PdNiGeSi [No. 25], (110) surface, 4.7 Å thin film
functional: r²SCAN
density of states N(E) averaged over approximately E$_F$ ± 0.2 eV: 0.305 states/eV per atom

V2C [P-3m1], (10-10) surface, 5.0 Å film
functional: GGA-PBEsol
density of states N(E) averaged over approximately E$_F$ ± 0.2 eV: 1.305 states/eV per atom

TaSi2, (001) film, about 9 Å thick, with Zr for the outermost Ta
functional: GGA-PBE
density of states N(E) averaged over approximately E$_F$ ± 0.2 eV: 0.562 states/eV per atom

HfTaTe$_4$ [No. 10], sheet, 1L nanosheet
functional: r2SCAN+rVV10
density of states N(E) averaged over approximately E$_F$ ± 0.2 eV: 0.503 states/eV per atom

alpha-MoB2 [P6/mmm], (10-11) surface, 6.1 Å film
functional: GGA-PBEsol
density of states N(E) averaged over approximately E$_F$ ± 0.2 eV: 0.369 states/eV per atom

NiZnAl4 [I422], (100) surface, 12.1 Å film
functional: r²SCAN
density of states N(E) averaged over approximately E$_F$ ± 0.2 eV: 0.406 states/eV per atom

rock-salt HfN [Fm-3m]
functional: GGA-PBE
density of states N(E) averaged over approximately E$_F$ ± 0.2 eV: 0.312 states/eV per atom
mean Fermi speed: 10.66 10⁵ m/s

ZrWC$_2$ [No. 187], (11$\bar{2}$0) surface, 9.3 Å thin film
functional: LDA
density of states N(E) averaged over approximately E$_F$ ± 0.2 eV: 0.548 states/eV per atom

Ni$_3$In$_2$Sb$_2$ [No. 12], (001) surface, 14.9 Å thin film
functional: LDA
density of states N(E) averaged over approximately E$_F$ ± 0.2 eV: 0.395 states/eV per atom

Ti$_2$SiGe [No. 12], (010) surface, 5.5 Å thin film
functional: LDA
density of states N(E) averaged over approximately E$_F$ ± 0.2 eV: 1.033 states/eV per atom

TaAl [No. 187]
functional: optB86b-vdW
density of states N(E) averaged over approximately E$_F$ ± 0.2 eV: 0.507 states/eV per atom
mean Fermi speed: 5.689 10⁵ m/s

LuNi$_2$B$_2$C [No. 139], (100) surface, 3.5 Å thin film
functional: GGA-PBE
density of states N(E) averaged over approximately E$_F$ ± 0.2 eV: 0.528 states/eV per atom

Ge$_2$SiC [No. 160]
functional: GGA-PBE
density of states N(E) averaged over approximately E$_F$ ± 0.2 eV: 0.131 states/eV per atom

fcc Rh, (311) surface, 17.1 Å thin film
functional: PW91
density of states N(E) averaged over approximately E$_F$ ± 0.2 eV: 1.462 states/eV per atom

ZrV$_2$CN$_2$ [No. 156], (11$\bar{2}$0) surface, 6.1 Å thin film
functional: GGA-PBEsol
density of states N(E) averaged over approximately E$_F$ ± 0.2 eV: 0.512 states/eV per atom

Fe$_2$SSe [No. 99]
functional: rev-vdW-DF2
density of states N(E) averaged over approximately E$_F$ ± 0.2 eV: 0.632 states/eV per atom
mean Fermi speed: 2.733 10⁵ m/s

NiCuAl$_2$ [No. 123], (110) surface, 10.2 Å thin film
functional: r²SCAN
density of states N(E) averaged over approximately E$_F$ ± 0.2 eV: 0.330 states/eV per atom

IrSn4 [Ccce]
functional: GGA-PBEsol
remark: doubtful
density of states N(E) averaged over approximately E$_F$ ± 0.2 eV: 0.444 states/eV per atom

L12 Pt$_3$Al
functional: RPBE
density of states N(E) averaged over approximately E$_F$ ± 0.2 eV: 0.661 states/eV per atom
mean Fermi speed: 3.873 10⁵ m/s

TiO$_2$, (110) film, ≈10 Å thick, O → Se substitution at the outermost O sites
functional: GGA-PBE
remark: doubtful
density of states N(E) averaged over approximately E$_F$ ± 0.2 eV: 0.269 states/eV per atom
spin polarisation of the electronic states near the Fermi level: 33.08 %

Mo [No. 229], (110) surface, 11.1 Å thin film
functional: GGA-PBE
density of states N(E) averaged over approximately E$_F$ ± 0.2 eV: 0.817 states/eV per atom

RuNiAl$_2$ [No. 123], (110) surface, 4.2 Å thin film
functional: GGA-PBE
density of states N(E) averaged over approximately E$_F$ ± 0.2 eV: 0.748 states/eV per atom

Fe$_3$Ni$_2$ [No. 12], (100) surface, 5.8 Å thin film
functional: GGA-PBEsol
density of states N(E) averaged over approximately E$_F$ ± 0.2 eV: 1.117 states/eV per atom
spin polarisation of the electronic states near the Fermi level: -65.45 %
largest local spin magnetic moment μ$_{spin}$: 2.776 Bohr magnetons

FeB-type TiSi [No. 62], (010) surface, 7.2 Å thin film
functional: LDA
density of states N(E) averaged over approximately E$_F$ ± 0.2 eV: 0.692 states/eV per atom

MoCoSi [No. 62], (001) surface, 10.4 Å thin film
functional: revPBE
density of states N(E) averaged over approximately E$_F$ ± 0.2 eV: 0.932 states/eV per atom

In$_6$Sn [No. 12]
functional: GGA-PBEsol
density of states N(E) averaged over approximately E$_F$ ± 0.2 eV: 0.442 states/eV per atom

Au4NI [I-4m2]
functional: GGA-PBEsol
density of states N(E) averaged over approximately E$_F$ ± 0.2 eV: 0.179 states/eV per atom

TiIrO$_4$ [No. 65], (010) surface, 9.8 Å thin film
functional: GGA-PBE
density of states N(E) averaged over approximately E$_F$ ± 0.2 eV: 0.523 states/eV per atom

Mg$_3$Sn [No. 194], (0001) surface, 10.4 Å thin film
functional: GGA-PBEsol
remark: doubtful
density of states N(E) averaged over approximately E$_F$ ± 0.2 eV: 0.366 states/eV per atom

CaC2-type LaC$_2$, (001) surface, 6.6 Å thin film
functional: GGA-PBE
density of states N(E) averaged over approximately E$_F$ ± 0.2 eV: 0.325 states/eV per atom

ZrTaIr$_2$Si$_2$ [No. 31], (100) surface, 7.7 Å thin film
functional: GGA-PBEsol
density of states N(E) averaged over approximately E$_F$ ± 0.2 eV: 0.684 states/eV per atom

B2 ScRu [Pm-3m], (110) surface, 11.2 Å film
functional: GGA-PBE
density of states N(E) averaged over approximately E$_F$ ± 0.2 eV: 0.791 states/eV per atom